Simulation summary

ZrO2 (polar orthorhombic Pca2₁) doped with Ba on 3.12% of the cation sublattice and charge-balanced by vacancies on 1.56% of O sites ((001) film, -1% biaxial strain, one Zr31BaO63 SQS) was studied in r2SCAN+rVV10 (remark: not checked against measurements), where its computed band gap (counting any defect levels) equals 4.26 eV.